formula, symmetry, method, energy of formation [eV per atom]
orthorhombic bismuth chromite, -, HSE, -1.69
Ba₂LaZr₃AsO₈, Pmma, r²SCAN, -3.35